[r²SCAN] Sc₄As₂PS (space group P2/m): cell volume per atom = 19.4 A^3/atom
[r²SCAN] Nb₅SiB₂ T2 phase: cell volume per atom = 14.2 A^3/atom
[r²SCAN] TlCrO₄ (space group Pnma): cell volume per atom = 15.4 A^3/atom
[r2SCAN+U] Mg₃Co₃(AsO₄)₄ (space group P2₁/c): cell volume per atom = 12.1 A^3/atom
[r²SCAN] NbW₂Ir₃ (space group P4/mmm): cell volume per atom = 15.2 A^3/atom
[r2SCAN+rVV10] Rb2NpBr2Cl4 (space group I4/mmm): cell volume per atom = 31.9 A^3/atom
[r²SCAN] ZrTaNi₂ (space group Amm2): cell volume per atom = 15.4 A^3/atom
[r²SCAN] YMg2MnH8 (space group P-3m1): cell volume per atom = 8.5 A^3/atom